{"formula": "orthorhombic SrZn2As2", "sg": "No. 62", "xc": "r²SCAN+rVV10", "density [g/cm³]": 5.65, "energy above the convex hull of competing phases [meV atom⁻¹]": 25, "cohesion energy [eV per atom]": 3.07}
{"formula": "orthorhombic YCu6Ga6", "sg": "No. 71", "case": "(010) face, slab: large", "xc": "r²SCAN", "r2SCAN E_ad(H2O) [eV]": -0.92, "r2SCAN E_ad(NH3) [eV]": -1.16, "r²SCAN relative adsorption energy ΔΔE_ads(H2O − NH3) [eV]": 0.235}